r²SCAN gives YNiGaAl₃ (space group No. 63) a volume-specific absorption cross-section σ_abs/V of a small sphere in H₂O (400–700 nm) of 12 μm²/μm³ and a volume-specific absorption cross-section σ_abs/V of a small sphere in H₂O (700–1350 nm) of 4.6 μm²/μm³.

r²SCAN gives Nb5In (space group Cmmm) a volume-specific absorption cross-section σ_abs/V of a small sphere in H₂O (400–700 nm) of 12 μm²/μm³ and a volume-specific absorption cross-section σ_abs/V of a small sphere in H₂O (700–1350 nm) of 3.8 μm²/μm³.